[PBEsol] orthorhombic Co2Fe3Si3 [Cmmm]: average distance from Co to its 8 nearest neighbors = 2.389 Å
[r2SCAN] orthorhombic Al8Co3Cu3Ni2 [Amm2]: average distance from Co to its 8 nearest neighbors = 2.496 Å